{"formula": "triclinic Ni2V4MoO15", "sg": "P-1", "xc": "r2SCAN+U+rVV10", "calculated density [g/cm^3]": 4.44, "formation energy with respect to competing phases [meV/atom]": 47}